DFT results

## MgO [Fm-3m], Mg vacancy paired with a Na-on-Mg substitution, charge state -1, spin S = 1, roughly C2v local symmetry
DD-PBE0 on HSE06 geometries results
summed spin population Σρ(Mg): -0.01 electrons
summed spin population Σρ(Na): 0.00 electrons
summed spin population Σρ(O): 2.01 electrons

## monoclinic ZrO2 [P2_1/c], N-on-O substitution paired with a Mg-on-Zr substitution, defect charge +2, S = 1/2, O position (3 × Zr, d_avg = 2.09 Å), ~C1 point symmetry
DD-PBE0 on HSE06 geometries results
summed spin population Σρ(Mg): 0.02 electrons
summed spin population Σρ(N): 0.55 electrons
summed spin population Σρ(O): 0.38 electrons
summed spin population Σρ(Zr): 0.06 electrons

## β-Si3N4, O interstitial paired with a Mg-on-Si substitution, Q = -1, S = 1/2, point group ~Cs
r2SCAN on HSE06 geometries results
summed spin population Σρ(Mg): 0.01 electrons
summed spin population Σρ(N): 0.42 electrons
summed spin population Σρ(O): 0.55 electrons
summed spin population Σρ(Si): 0.02 electrons